Computed values

When LaInSn6 (P4/mmm, no. 123) is calculated with r2SCAN meta-GGA, the V/N is 27.4 Å^3/atom.

When Ce2NpHfN6 (P2_1/c, no. 14) is calculated with r2SCAN meta-GGA, the V/N is 13.7 Å^3/atom.